compound	symmetry	system	functional	density of states within about 0.4 eV of the Fermi level [states/eV per atom]
ScRh2CoC	P4/mmm, No. 123	copper substitutional on rhodium, on 1 of 12 sublattice sites	DFT-r2SCAN	0.424
Be12Au	I4/mmm, No. 139	-	DFT-r2SCAN	0.224